{"compound": "NiAuSb4 (nickel gold antimonide)", "space_group": "P21/c", "method": "r²SCAN, from the Fermi surface", "mean plasma frequency [eV]": 4.13}